Computed values

r²SCAN gives Hf2 N5 Rb1 Zr2 (R3̄m, no. 166) a shear modulus G of 100 GPa and a Young's modulus of 253 GPa.

r²SCAN gives the (0001) surface plane of Br36 Hf5 Mg6 Pd1 (P321, no. 150) a γ_surf of 0.02 J/m2.

r²SCAN gives Bi1 C2 In1 Zr3 (P3m1, no. 156) a density of 7.95 g/cm^3, an atomisation energy per atom of 6.02 eV per atom and a density of states at the Fermi energy of 0.30 per eV per atom.

r²SCAN gives Cr3 Se5 (P2/m, no. 10) a largest atomic magnetic moment of 3.22 μB, a magnetization of 0.00 T, a Fermi-level spin polarization magnitude of 0.00 % and a lowest energy among non-FM spin configurations, referenced to FM of -14 meV per magnetic atom.

r²SCAN+rVV10 gives KBi2 (Fd-3m) a ΔHf of -0.36 eV per atom.

r²SCAN gives the (100) surface plane of B-Nb₂O₅ (C2/c, no. 15) a γ_surf of 0.94 J/m2.

HSE06 gives Ag1 F6 Ge1 Na1 (P321, no. 150) a calculated VBM–CBM gap of 4.60 eV.

r²SCAN gives B1 Cr2 O6 V1 (Pnma, no. 62) a bulk modulus B of 215 GPa.

r²SCAN+rVV10 gives Ga2 K1 Na1 O12 Ti4 (P2₁/m, no. 11) a bulk modulus B of 80 GPa.

r²SCAN gives Mg1 N4 Ti3 (Pm3̄m, no. 221) a shear modulus G of 207 GPa and a Young's modulus of 495 GPa.

r²SCAN predicts that Hf3 Mg1 Na1 Zr1 (P3̄m1, no. 164) has a net magnetic moment μ of 0.00 μB/atom.

r²SCAN predicts that As3 Fe3 Ge1 Mn1 (Pm, no. 6) has a net magnetic moment μ of 0.00 μB/atom.

r²SCAN+rVV10 gives As1 In1 Mg1 Te1 (Pca2₁, no. 29) a density of 4.64 g/cm^3, a formation energy ΔEcp relative to the most competing phases of 39 meV atom⁻¹ and an atomisation energy per atom of 3.16 eV per atom.

r²SCAN gives the (010) surface plane of Gd1 Hf1 N1 O2 (Pnma, no. 62) a γ_surf of 1.40 J/m2.

the study of doping limits (r²SCAN, against HSE06's band edges) gives ordered BeSe₀.₇₅S₀.₂₅ (P6₃mc, no. 186) a p-type pinning energy relative to the VBM of -0.70 eV and an E_CBM − E_pin for n-type doping of 1.08 eV.

r²SCAN+rVV10 gives Gd1 O1 (P3m1, no. 156) a bulk modulus B of 99 GPa.

HSE06 with spin-orbit coupling where it matters, at 300 K predicts that Al2 Sr1 Te4 (P4/nbm, no. 125) (carriers: holes) has a HSE06 hole DOS mass of 0.77 m₀.

r²SCAN predicts that the (100) surface plane of antiferroelectric KCN has a γ_surf of 0.19 J/m2.

r²SCAN gives S2 Sc5 Se6 (P2₁, no. 4) a net magnetic moment μ of 0.00 μB/atom.

r²SCAN predicts that N1 O1 Zr4 (I4₁md, no. 109) has an average volume per atom of 16.1 A^3/atom.

RPA on RPBE's orbitals, for r²SCAN+rVV10's lowest face gives Cu3Sb (P63/mmc) a surface formation energy calculated within the random-phase approximation (RPA) of 0.77 J/m2.

r²SCAN predicts that the (011) surface plane of Ca1 Mg2 Pt1 (Pnma, no. 62) has a work function φ of 2.75 eV.

r²SCAN+U, scaled to measurement gives Ca3 Ge3 Lu2 O12 (Ia3̄d, no. 230) a Mn²⁺ emission energy (r2SCAN+U) of 2.07 eV.

r²SCAN predicts that Al24 Ge4 O48 Tc1 Zr1 (P2, no. 3) has a density of 3.99 g/cm^3, a formation energy ΔEcp relative to the most competing phases of 36 meV atom⁻¹ and an atomisation energy per atom of 6.21 eV per atom.

r²SCAN predicts that Ca3InTe4 (Pm-3m) has a bulk modulus B of 41 GPa.

r²SCAN predicts that Cu1 O1 P1 Th1 (P4/nmm, no. 129) has a ΔHf of -2.19 eV per atom.

r²SCAN predicts that the (100) surface plane of Al5 Be1 Li4 Mg4 Na1 Te20 Zn5 (I4̄, no. 82) has a γ_surf of 0.53 J/m2.

HSE06 predicts that Ga1 Ge1 Mg1 N3 (Cm, no. 8) has a calculated VBM–CBM gap of 3.23 eV.

r²SCANh gives Ag6 As6 Hg1 O24 Sr5 (P1̄, no. 2) a ΔHf of -1.66 eV per atom.

HSE06 predicts that Ba1 Fe1 La1 Mg1 O5 (P4mm, no. 99) has a net magnetic moment μ of 0.00 μB/atom.

r²SCAN+rVV10 gives Ag1 Cs1 Te1 (R3̄, no. 148) a ΔHf of -0.72 eV per atom.

r²SCAN+U predicts that Ni1 O16 Ti7 (P2₁/m, no. 11) has a density of 4.00 g/cm^3 and a formation energy ΔEcp relative to the most competing phases of 64 meV atom⁻¹.